Simulation summary

Crystal & Case & Theory & Remark & Result \\
\hline
an O vacancy holding one H in amorphous In-Ga-Zn oxide (In:Ga:Zn = 5:1:3) & mean over sites, Fermi level at the conduction band minimum, against ½O2 and ½H2 & HSE & a learned potential made the glass; not checked against measurements & E_f (q = +1) 2.86 eV \\
AlH(N(CH₃)₂) on CoAl(110), mixed Al/Co termination & - & RPBE//rev-vdW-DF2 & the same calculation in rev-vdW-DF2 missed its lab check & E_f (vs. Al(s), CH₄(g), NH₃(g), H₂(g)) 0.33 eV \\
Al(CH3)2Cp adsorbed on Al/Ni-terminated NiAl(110) & - & rev-vdW-DF2 & this method missed its lab check & formation energy (against Al(CH3)2Cp(g)) -1.26 eV; ΔE_f (vs. Al(s), CH₄(g), H₂(g)) 5.78 eV \\
cyclo-[C(CH(CH₃)₂)CHCHC(CH₂)CHCH] on Ru(0001) & - & RPBE//rev-vdW-DF2 & the same calculation in rev-vdW-DF2 missed its lab check & reaction energy of formation from gaseous CH₄ and gaseous H₂ 9.84 eV \\
interstitial H near the interface of Si2N2O on Si(001) & 4.5 Å into the amorphous Si2N2O from interface 2, bonded to 1 N at charge +1, bonded to 2 Si at charge -1, Fermi level at the VBM of Si, against H2 molecules & HISS & one site in one model; not checked against measurements & E_f (q = 0) 2.72 eV; E_f (q = -1) 2.83 eV \\
CH2N(CH2)CHCH adsorbed on Ni-terminated δ-Ni2Si(100) (axes b < a < c) & - & r²SCAN+rVV10//rev-vdW-DF2 & the same calculation in rev-vdW-DF2 missed its lab check & E_f [CH₄(g)/NH₃(g)/H₂(g) reference] 5.11 eV \\
Ru(chd)(CO)2 adsorbed on Ru/Si-terminated CsCl-type RuSi(110) & chd: 1,3-cyclohexadiene & rev-vdW-DF2 & this method missed its lab check & E_f (vs. Ru(s), CH₄(g), H₂O(g), H₂(g)) 8.00 eV \\
O_i near the a-HfO₂/a-InGaZnO₄ interface & 0.5 Å into the amorphous HfO2 from interface 1, bonded to 1 O + 1 Zn at charge +2, bonded to 1 Hf + 1 In + 1 Zn at charge -2, Fermi level at the VBM of amorphous InGaZnO4, against O2 molecules & HISS & one site in one model; not checked against measurements & E_f (q = 0) 0.37 eV \\
fluorine incorporated in place of oxygen in an amorphous oxide of In, Ga and Zn in the atomic ratio 1:3:6 & n-type limit (E_F at the CBM), ½F₂ and ½O₂ reservoirs, O site with pre-defect bonds to Zn of 1.97, 1.97, 1.98 and 2.07 Å & HSE06 (relaxed in HSE06) & a learned potential made the glass; not checked against measurements; one site in one model; the ion has left its site, so it's more like an interstitial near a neutral vacancy & E_f (q = -1) 0.19 eV \\
Al(hfac) adsorbed on Rh(111) & hfac: hexafluoroacetylacetonate & r²SCAN+rVV10//rev-vdW-DF2 & the same calculation in rev-vdW-DF2 missed its lab check; the slab's lower magnetic state isn't used & ΔE_f (vs. Al(s), H₂O(g), CH₄(g), HF(g), H₂(g)) 6.19 eV \\
NH₂ on NH-precovered Mo(110) (12.5 NH/nm²) & supercell area of 1.12 nm² & optB88-vdW//rev-vdW-DF2 & the same calculation in rev-vdW-DF2 missed its lab check on clean surfaces & reaction energy of formation from gaseous NH₃ and gaseous H₂ -0.63 eV; E_ads − E_ads(clean surface), positive if weaker 0.64 eV \\
Ti(N(CH3)2)3Cp adsorbed on Si-terminated TiSi(210) (axes b < c < a) & - & RPBE//rev-vdW-DF2 & the same calculation in rev-vdW-DF2 missed its lab check & formation energy E_f with respect to Ti(N(CH₃)₂)3Cp(g) 0.47 eV; E_f (vs. Ti(s), CH₄(g), NH₃(g), H₂(g)) 12.30 eV \\
F at an interstitial site in a-Ga₂O₃ & site of a twofold-coordinated fluoride anion at charge -1, F–Ga distances of 1.92 and 2.12 Å, Fermi energy at the conduction band edge, with respect to ½F₂ & r²SCAN & a learned potential made the glass; not checked against measurements; one site in one model & E_f (q = -1) -3.70 eV \\
chlorine incorporated in place of oxygen in an amorphous oxide of In, Ga and Zn in the atomic ratio 1:1:2 & O site coordinated by one Ga (1.90 Å), two Zn (2.08, 2.25 Å) and one In (2.09 Å) in the pristine host, Fermi level at CBM, relative to ½Cl₂ and ½O₂ & HSE06 (relaxed in HSE06) & a learned potential made the glass; not checked against measurements; one site in one model & E_f (q = +1) 1.66 eV \\
CH₃CH₂C(O)CHCHCHCH* on Co(0001) & - & optB88-vdW//rev-vdW-DF2 & the same calculation in rev-vdW-DF2 missed its lab check & E_f [CH₄(g)/H₂O(g)/H₂(g) reference] 5.86 eV \\
an O vacancy holding two H in amorphous In-Ga-Zn oxide (In:Ga:Zn = 1:3:2) & mean over sites, Fermi level at the conduction band minimum, against ½O2 and ½H2 & DD-PBE0 & a learned potential made the glass; not checked against measurements & E_f (q = +2) 4.44 eV; E_f (q = 0) 4.10 eV \\
O vacancy near the interface of SiO₂ on a Si₀.₇₅Ge₀.₂₅(001) layer strained to the Si lattice & depth 2.7 Å in a-SiO₂ from interface 1, 2-fold Si-coordinated site, E_F = E_V(Si₀.₇₅Ge₀.₂₅), O₂ molecule as reference & HSE & one site in one model; not checked against measurements & E_f (q = +1) 8.38 eV; E_f (q = 0) 5.46 eV \\
Sc(cyclo[C(CH2)CHCHCHCH])(MeCp)2 adsorbed on Al/Sc-terminated Al3Sc(111) & - & optB88-vdW//rev-vdW-DF2 & the same calculation in rev-vdW-DF2 missed its lab check; a bond is so stretched that an adsorbate may be little more than its pieces & ΔE_f (vs. Sc(s), CH₄(g), H₂(g)) 14.43 eV \\
N_O defect in amorphous InGaZnO₄ with a low mass density of 5.53 g cm⁻³ & O site, d(O–Ga) = 1.81, 1.90 Å and d(O–In) = 2.14 Å in the pristine structure, E_F = E_CBM, chemical potentials from ½N₂ and ½O₂ & DD-PBE0 & a learned potential made the glass; not checked against measurements, and a related check on crystals missed; a single hole may be bound too weakly; one site in one model & E_f (q = 0) 4.64 eV \\
O interstitial in amorphous In-Ga-O (In:Ga = 3:1) & peroxide dumbbell when relaxed at charge 0, O–In bonds of 2.23/2.24 Å at one end and 2.07/2.17 Å at the other, ε_F at CBM, vs. ½O₂ & HISS & a learned potential made the glass; not checked against measurements, and a related check on crystals missed; one site in one model & E_f (q = 0) 0.77 eV; E_f (q = -2) -1.74 eV \\
IrCl(CO)* on Ir(111) & - & rev-vdW-DF2 & this method missed its lab check & ΔE_f (vs. Ir(s), CH₄(g), H₂O(g), HCl(g), H₂(g)) 0.87 eV \\
interstitial H₂ in amorphous In-Ga-O (In:Ga = 1:1) & mean of sites neighboring voids, ε_F at the CBM, chemical potential set by H₂ gas & DD-PBE0 & a learned potential made the glass; not checked against measurements & formation energy of molecular H₂ (q = 0) 0.28 eV \\
adsorbed CCHCHCHC on Al-terminated θ-CuAl₂(001) & - & r²SCAN+rVV10//rev-vdW-DF2 & the same calculation in rev-vdW-DF2 missed its lab check & reaction energy of formation from gaseous CH₄ and gaseous H₂ 6.73 eV \\
NiO(tmeda) adsorbed on Ni(111) & tmeda: tetramethylethylenediamine & rev-vdW-DF2 & this method missed its lab check & ΔE_f (vs. Ni(s), CH₄(g), NH₃(g), H₂O(g), H₂(g)) 4.27 eV \\
fluorine substituting for oxygen in amorphous gallium zinc oxide with Ga:Zn = 5:1 & at an O site with original Ga–O bond lengths of 1.82, 1.84 and 1.95 Å, E_F at the CBM, referenced to ½F₂ and ½O₂ & DD-PBE0 & a learned potential made the glass; not checked against measurements; one site in one model; may include the glass's own relaxation & E_f (q = +1) 1.11 eV \\
missing oxygen atom near the interface of o-Hf₀.₅Zr₀.₅O₂(100) on a-SiO₂ & 1.9 Å into the amorphous SiO2 from interface 1, at a site bonded to 2 Si, Fermi level at the VBM of orthorhombic Hf0.5Zr0.5O2, against O2 molecules & HISS & one site in one model; not checked against measurements & E_f (q = +1) 3.48 eV; E_f (q = 0) 5.32 eV \\
CHCHCHCC* on Cu(111) & - & rev-vdW-DF2 & this method missed its lab check & reaction energy of formation from gaseous CH₄ and gaseous H₂ 7.89 eV \\
SiIOC(CH3)(CHC(CH3)(O)) adsorbed on Si-terminated MnP-type RhSi(011) (axes b < a < c) & - & RPBE//rev-vdW-DF2 & the same calculation in rev-vdW-DF2 missed its lab check & formation energy with gas-phase CH₄, H₂O, SiH₄, HI and H₂ molecules as reference 4.04 eV \\
chain-C6 adsorbed on Co/Si-terminated CoSi(100) & chain-C6: a chain of bare carbon atoms & r²SCAN+rVV10//rev-vdW-DF2 & the same calculation in rev-vdW-DF2 missed its lab check; the slab's lower magnetic state isn't used & reaction energy of formation from gaseous CH₄ and gaseous H₂ 12.55 eV \\
MoO(NH)Cl₃ adsorbate on the mixed molybdenum/nitrogen termination of beta-Mo₂N(001) & - & optB88-vdW//rev-vdW-DF2 & the same calculation in rev-vdW-DF2 missed its lab check & ΔE_f (vs. Mo(s), HCl(g), NH₃(g), H₂O(g), H₂(g)) -6.60 eV \\
CHCHCHC adsorbed on Al-terminated RuAl(100) & - & r²SCAN+rVV10//rev-vdW-DF2 & the same calculation in rev-vdW-DF2 missed its lab check & reaction energy of formation from gaseous CH₄ and gaseous H₂ 6.24 eV \\
amorphous indium gallium zinc oxide (In:Ga:Zn = 1:2:1 in atomic ratio) with interstitial chlorine & where the charge -1 state is a chloride ion with Cl bound to one Zn at 2.30 Å and one In at 2.94 Å, Fermi energy at the conduction band edge, relative to half a Cl₂ molecule & DD-PBE0 & a learned potential made the glass; not checked against measurements; one site in one model & E_f (q = -1) -0.47 eV \\